{"compound": "ThPdPb", "space_group": "F-43m", "method": "r2SCAN", "length of lattice vector a [Å]": 6.839}
{"compound": "Ni5Si", "space_group": "C2/m", "method": "PBEsol", "length of lattice vector a [Å]": 7.647, "cell length b [Å]": 3.495, "cell length c [Å]": 4.880, "ρ [g/cc]": 8.591, "mean NN distance [Å]": 2.420, "mean Si–neighbor distance (12 nearest neighbors) [Å]": 2.443}